{"formula": "SnSi2C3", "sg": "#119", "case": "biaxially strained by -1.2% in the (001) plane", "xc": "SCAN", "CBM effective mass [m_e]": 0.29}
{"formula": "Sn2Si4CGe5", "sg": "Cm", "case": "at 2 GPa", "xc": "PET-MAD-S 1.6 (machine-learned potential)", "atomic volume [A^3/atom]": 20.8}
{"formula": "Cu4TlSe3", "sg": "#123", "xc": "revPBE", "formation energy per atom [eV/atom]": -0.16}
{"formula": "ordered In0.5Ga0.5Se", "sg": "#23", "case": "biaxially strained by +0.75% in the (001) plane", "xc": "PET-OMAD-S (machine-learned potential)", "E(ε) − E(0) [meV atom⁻¹]": 0.577, "avg. in-plane stress (+ = tension) [GPa]": 0.499}